Computed values

## AgSbO2 (C2/c)
r2SCAN results
orientationally averaged effective hole mass (harmonic average): 1.265 m_e

## BaSrZn2 (P4/mmm)
PBEsol results
volume per atom: 29.9 Å³/atom